DFT results

compound	space group	case	functional	remark	result
Cs2RuO2Cl4(100)	I4/mmm	14.5 Å film	PET-MAD-S 1.6 (machine-learned potential)	-	surface formation energy 0.13 J m-2
Sr2Ir4GeSb3	P-4m2	neutral Sb vacancy (4-fold site), 30-atom cell	r2SCAN	-	mean radial shift ⟨Δr⟩ of the defect's first neighbours (negative if inward) -0.777 Å; max. displacement of host atoms 0.779 Å
ScHfCoCu	F-43m	-	r2SCAN	-	near-Fermi-level density of states (DOS, window half-width ≈ 0.4 eV) 0.575 states/eV per atom; spin polarization P close to the Fermi level 6.93 %; maximum atom-resolved spin moment 1.190 μ_B
TaRhNiCu	I-4m2	(100) surface, 7.6 Å film	WC	doubtful: it includes the strain energy of another functional's geometry	surface formation energy 3.00 J m-2